Computed values

the reaction Ta((CH3)3CN)(NH2)* → Ta((CH3)3CN)(NH)* + H* on N-terminated ε-TaN(10-11) was studied in r²SCAN+rVV10//rev-vdW-DF2 (remark: the same calculation in rev-vdW-DF2 missed its lab check; the barrier may be too low, as DFT didn't follow the whole path), where its activation energy from the adsorbed reactant equals 1.24 eV. Within r²SCAN+rVV10//rev-vdW-DF2, the reaction SiH2I* → SiHI* + H* on Mo/Si-terminated tetragonal MoSi2(110) (remark: the same calculation in rev-vdW-DF2 missed its lab check) is found to have an activation energy from the adsorbed reactant of 0.24 eV. Within rev-vdW-DF2, the reaction Ru(dmbd)(CO)3* → Ru(CH3C(CH2)C(CH2)CH2)(CO)3* + H* on Ru/Si-terminated CsCl-type RuSi(110) (dmbd: 2,3-dimethylbutadiene) (remark: this method missed its lab check) is found to have an activation energy from the adsorbed reactant of 1.04 eV and an apparent activation energy relative to the gas-phase reactant of 0.24 eV. Within rev-vdW-DF2, the reaction HCl* → Cl* + H* on Ir(111) (remark: this method missed its lab check) is found to have an activation energy from the adsorbed reactant of 0.02 eV and an apparent activation energy relative to the gas-phase reactant of -0.26 eV. cyclo[C(C)CHCHCHCH](ads) → CHCHCHCHCC(ads) on Mo(110) was studied in optB88-vdW//rev-vdW-DF2 (remark: the same calculation in rev-vdW-DF2 missed its lab check), where its activation energy from the adsorbed reactant equals 0.41 eV. CHOH(a) → HCO(a) + H(a) on the Si-terminated (111) face of NiSi2 was studied in optB88-vdW//rev-vdW-DF2 (remark: the same calculation in rev-vdW-DF2 missed its lab check), where its activation energy from the adsorbed reactant equals 0.42 eV. the reaction CH3C(C)CHCC* → CH3C(C)CHC* + C* on Ru(0001) precovered with 11.8 O per nm² (1.02 nm² cell) was studied in r²SCAN+rVV10//rev-vdW-DF2 (remark: the same calculation in rev-vdW-DF2 missed its lab check on clean surfaces' barriers), where its activation energy from the adsorbed reactant equals 1.90 eV, its reverse reaction barrier with respect to separately adsorbed products equals 1.01 eV and its difference in gas-referenced transition-state energy between the covered and clean surfaces (covered − clean) equals 2.97 eV. the reaction Ir(EtCp)(cod)* → Ir(cyclo[C(CHCH3)CHCHCHCH])(cod)* + H* on Si-terminated IrSi(011) (axes b < a < c) (cod: 1,5-cyclooctadiene) was studied in r²SCAN+rVV10//rev-vdW-DF2 (remark: the same calculation in rev-vdW-DF2 missed its lab check; the barrier may be too low, as DFT didn't follow the whole path; the barrier may be far too high, as the path may not begin at the reactant's lowest pose), where its activation energy from the adsorbed reactant equals 1.06 eV and its apparent activation energy relative to the gas-phase reactant equals -0.59 eV. the reaction Ni(dmap)* → Ni(CH3N(CH3)CH2C(CH3)O)* + H* on Ni-terminated δ-Ni2Si(100) (axes b < a < c) (dmap: 1-dimethylamino-2-propoxide) was studied in rev-vdW-DF2 (remark: this method missed its lab check), where its activation energy from the adsorbed reactant equals 0.81 eV. the reaction BF2* → BF* + F* on W(110) was studied in rev-vdW-DF2 (remark: this method missed its lab check), where its activation energy from the adsorbed reactant equals 0.29 eV. Within rev-vdW-DF2, CH3CH(CH3)OH(ads) → CH3CH(CH2)OH(ads) + H(ads) on the Cu(111) surface (remark: this method missed its lab check) is found to have an activation energy from the adsorbed reactant of 1.48 eV and an apparent activation energy relative to the gas-phase reactant of 0.94 eV. the elementary step cyclo[CCHCHCHCH]* → cyclo[CCCHCHCH]* + H* on the Ni/Si-terminated NiSi(111) surface was studied in RPBE//rev-vdW-DF2, where its activation energy from the adsorbed reactant equals 0.88 eV. the reaction SiH3Cl* → SiH2Cl* + H* on Si-terminated ZrSi2(021) (axes c < a < b) was studied in RPBE//rev-vdW-DF2 (remark: DFT didn't follow the whole path), where its activation energy from the adsorbed reactant equals 0.40 eV and its apparent activation energy relative to the gas-phase reactant equals 0.45 eV. Within optB88-vdW//rev-vdW-DF2, the carbon-depositing step CNH2* → NH2* + C* on the (0001) face of cobalt (remark: the same calculation in rev-vdW-DF2 missed its lab check) is found to have an activation energy from the adsorbed reactant of 1.62 eV. the surface reaction Al(CH3CH(CH2)CH3)F(ads) → AlF(ads) + CH3CH(CH2)CH3(ads) on RhAl(110) with Al/Rh termination was studied in r²SCAN+rVV10//rev-vdW-DF2 (remark: the same calculation in rev-vdW-DF2 missed its lab check), where its activation energy from the adsorbed reactant equals 0.43 eV. Within r²SCAN+rVV10//rev-vdW-DF2, the reaction PF* → F* + P* on Al/Co-terminated CoAl(110) (remark: the same calculation in rev-vdW-DF2 missed its lab check; the saddle is mainly another motion than the bond's breaking; the slab's lower magnetic state isn't used) is found to have an activation energy from the adsorbed reactant of 0.34 eV. Within r²SCAN+rVV10//rev-vdW-DF2, the reaction CH3CH2CH* → CH3CH2C* + H* on Ni(111) (remark: the same calculation in rev-vdW-DF2 missed its lab check; the saddle is mainly another motion than the bond's breaking) is found to have an activation energy from the adsorbed reactant of 0.22 eV. Within RPBE//rev-vdW-DF2, the splitting of Al(C2H5)2F* into Al(C2H5)F* and C2H5* on the Al3Ta(110) surface with aluminum as the outermost layer is found to have an activation energy from the adsorbed reactant of 0.03 eV and an apparent activation energy relative to the gas-phase reactant of -0.64 eV. Within r²SCAN+rVV10//rev-vdW-DF2, cleavage of chlorine from surface-bound SiCl3CH3, with SiCl2CH3 and Cl both staying adsorbed, on tetragonal WSi2(112) terminated by silicon (remark: the same calculation in rev-vdW-DF2 missed its lab check) is found to have an activation energy from the adsorbed reactant of 0.79 eV and an apparent activation energy relative to the gas-phase reactant of 0.33 eV. the reaction Co(CO)3(NO)* → Co(CO)2(NO)* + CO* on Si-terminated CoSi2(111) precovered with 16.1 Si per nm² (1.12 nm² cell) was studied in rev-vdW-DF2 (remark: this method missed its lab check on clean surfaces' barriers), where its activation energy from the adsorbed reactant equals 1.12 eV, its reverse reaction barrier with respect to separately adsorbed products equals 0.49 eV and its apparent activation energy relative to the gas-phase reactant equals 0.34 eV. Within optB88-vdW//rev-vdW-DF2, the dissociation step *P(CH3)2 → *PCH3 + *CH3 on the Al-terminated (001) facet of theta-phase CuAl2 (remark: the same calculation in rev-vdW-DF2 missed its lab check) is found to have an activation energy from the adsorbed reactant of 1.38 eV. the Ti(C2H4)(CH3)Cl2* → Ti(CH3)Cl2* + C2H4* step on the Al-terminated (110) facet of γ-TiAl was studied in optB88-vdW//rev-vdW-DF2 (remark: the same calculation in rev-vdW-DF2 missed its lab check), where its activation energy from the adsorbed reactant equals 0.61 eV. Within r²SCAN+rVV10//rev-vdW-DF2, MoO(OH)Cl2(a) → MoO2Cl2(a) + H(a) on the Si-terminated (110) face of Mo3Si (remark: the same calculation in rev-vdW-DF2 missed its lab check) is found to have an activation energy from the adsorbed reactant of 1.34 eV. Within rev-vdW-DF2, the reaction TiCpCl* → TiCl* + (Cp)* on Si-terminated C54-TiSi2(111) precovered with 8.8 Si per nm² (simulation cell of 1.36 nm² in the surface plane) (remark: this method missed its lab check on clean surfaces' barriers; the saddle is mainly another motion than the bond's breaking) is found to have an activation energy from the adsorbed reactant of 1.29 eV and a reverse reaction barrier with respect to separately adsorbed products of 0.42 eV.